- Ti2AlC (P63/mmc), H migration by the interstitial mechanism, no tunneling, direction unspecified: r2SCAN + harmonic transition-state theory (remark: not checked against measurements) ratio of deuterium's diffusivity to hydrogen's (100 °C) 0.63, ratio of deuterium's diffusivity to hydrogen's (400 °C) 0.73, ratio of deuterium's diffusivity to hydrogen's (800 °C) 0.73